Simulation summary

| Crystal | Symmetry | Case | Method | Remark | Formation energy [eV] |
|---|---|---|---|---|---|
| ordered Ga0.125Al0.875As0.5Sb0.5 | No. 146 | neutral Al self-interstitial (Al_i), 32-atom cell, μ_i = μ_i(pure element) | WC | doubtful: it includes the strain energy of another functional's geometry | 1.8 |
| ordered Ge0.4Si0.6 | No. 119 | neutral Si monovacancy (V_Si) (site 3 of 3), 30-atom host supercell, Ge-rich regime | TPSS | doubtful: it includes the strain energy of another functional's geometry | 2.9 |
| Nb5Ge3 | P63/mcm | neutral O interstitial, 32-atom cell, Ge-rich | MACE-MPA-0 (machine-learned potential) | - | -3.0 |
| Al6As5Sb | P3m1 | neutral As vacancy (site 2 of 5), 48-atom cell, from the pure elements | rev-vdW-DF2 | doubtful: it includes the strain energy of another functional's geometry | 3.6 |
| Y3MoC3 | No. 63 | neutral Y monovacancy (V_Y) (site 2 of 2), 28-atom cell, μ_i = μ_i(pure element) | r²SCAN | - | 5.1 |
| Ag2SbAlS4 | No. 1 | neutral Sb monovacancy (V_Sb), 32-atom cell, μ_i = μ_i(pure element) | r²SCAN | doubtful: it includes the strain energy of another functional's geometry | 2.2 |
| Sc2IrPtIn4 | No. 38 | neutral In monovacancy (V_In) (12-fold site), 24-atom cell, μ_i = μ_i(pure element) | r²SCAN | - | 1.8 |
| Au2Cu3Zn3 | No. 47 | neutral Au monovacancy (V_Au), 32-atom cell, μ_i = μ_i(pure element) | PBEsol | - | 1.3 |
| Cd7S6Se | No. 160 | neutral H interstitial (H_i), 42-atom cell, μ_i = μ_i(pure element) | r2SCAN+D3(BJ)-ATM | doubtful: it includes the strain energy of another functional's geometry | 1.9 |
| Ni9SiSb2 | No. 123 | neutral Sb monovacancy (V_Sb), 48-atom cell, μ_i = μ_i(pure element) | PET-OMAD-S (machine-learned potential) | - | 2.1 |
| Mg3Y3RhAgCu | No. 143 | neutral Mg monovacancy (V_Mg), 27-atom cell, μ_i = μ_i(pure element) | optPBE-vdW | doubtful: it includes the strain energy of another functional's geometry | 1.3 |
| Ba3TiFe2O9 | No. 164 | neutral Fe monovacancy (V_Fe), 30-atom cell, μ_i = μ_i(pure element) | SCAN+rVV10 | doubtful: it includes the strain energy of another functional's geometry | 6.4 |
| La4Cu4O4SSe3 | No. 99 | neutral O monovacancy (V_O), 32-atom cell, μ_i = μ_i(pure element) | r2SCAN+D3(BJ)-ATM | - | 6.6 |
| La2Pt3Al4Sn | P-4m2 | neutral Al-on-Pt antisite (4-fold site), 30-atom cell, from the pure elements | r²SCAN | - | 1.3 |
| Ba7Sb4O | No. 12 | neutral Sb monovacancy (V_Sb) (7-fold site), 36-atom cell, μ_i = μ_i(pure element) | HSE06 | doubtful: it includes the strain energy of another functional's geometry | 3.4 |
| Sc6Ir5Pt | Cmmm | neutral Sc-on-Ir antisite (site 3 of 3), 36-atom cell, from the pure elements | HSE06 | doubtful: it includes the strain energy of another functional's geometry | 2.5 |
| Sc2MoAl3 | No. 166 | neutral Sc monovacancy (V_Sc), 24-atom cell, μ_i = μ_i(pure element) | PET-MAD-S 1.6 (machine-learned potential) | - | 3.3 |
| Y6Au5Sn | No. 65 | neutral antisite Sn on the Au sublattice (Sn_Au) (site 2 of 3), 36-atom cell, μ_i = μ_i(pure element) | MACE-MPA-0 (machine-learned potential) | - | 0.5 |
| IrPt2CuAl8 | C222 | neutral Cu-on-Al antisite (next to 11 Al, 2 Cu and 2 Pt), 36-atom cell, from the pure elements | HSE06 | doubtful: it includes the strain energy of another functional's geometry | 0.5 |
| CSi7 | No. 115 | neutral C monovacancy (V_C), 32-atom host supercell, C-rich regime | PET-OMat-S (machine-learned potential) | - | 0.8 |
| PbBi3Fe3TiO12 | No. 1 | neutral Bi monovacancy (V_Bi) (site 2 of 3), 40-atom cell, μ_i = μ_i(pure element) | PBEsol | not the ground state; doubtful: two programs disagree under PBEsol | 2.7 |
| Ti2Se3 | No. 11 | neutral Se monovacancy (V_Se) (3-fold site), 30-atom host supercell, Se-rich regime | PBEsol | - | 3.2 |
| W2ReO9 | No. 65 | neutral O monovacancy (V_O) (site 4 of 4), 24-atom cell, μ_i = μ_i(pure element) | r²SCAN | - | 4.4 |
| Mg3Y3AuAgCu | P3 | neutral B interstitial, 27-atom cell, from the pure elements | SevenNet-0 (machine-learned potential) | - | 0.5 |